Computed values

With r²SCAN, we obtain for B on N's site next to Si on B's site in h-BN (P63/mmc) (at the measured lattice, charge -1, atom: N with 2 B at 1.42 to 1.44 Å and 1 Si at 1.69 Å, 1.7 Å from the defect) a ground-state q_Bader(N) of -2.27 e and a change in N Bader charge relative to the perfect crystal of -0.05 e.
Calculations on GaAs (F-43m) with Ca on 1.56% of the Ga sites (3.4×10²⁰ cm⁻³) (periodic array of neutral dopants, at the undoped r2SCAN lattice, no spin-orbit coupling) with LAK on r2SCAN geometries (remark: the same calculation in HSE06 missed its lab check) yield a calculated doping-induced band gap change between the host-like band edges of -0.027 eV.